DFT results

HSE06 run on C in Fd3̄m, Cᵢ–Si_C center, charge +1, spin 1/2, about Cs symmetry, nucleus: C with 3 C at 1.40 to 1.49 Å and 1 Si at 1.78 Å, 2.12 Å from the atom with the most spin finished: isotropic ¹³C hyperfine coupling a = 95.8 MHz, axial ¹³C hyperfine coupling b (A∥ = a + 2b) = 11.6 MHz, net spin on the atom (in its Voronoi cell) = 0.094 electrons, net s spin on the atom (in its PAW sphere) = 0.014 electrons, net p spin on the atom (in its PAW sphere) = 0.060 electrons
HSE06 run on 4H-SiC in P63mc, Mg on Si's site next to S on C's site, 4H polytype, charge +1, spin 1/2, on the quasi-cubic site of C and the quasi-cubic site of Si, about C1 symmetry, nucleus: C with 3 Si at 1.85 to 1.87 Å and 1 Mg at 2.10 Å, with the most spin finished: isotropic ¹³C hyperfine coupling a = 43.0 MHz, axial ¹³C hyperfine coupling b (A∥ = a + 2b) = 44.8 MHz, net spin on the atom (in its Voronoi cell) = 0.465 electrons, net s spin on the atom (in its PAW sphere) = 0.014 electrons, net p spin on the atom (in its PAW sphere) = 0.253 electrons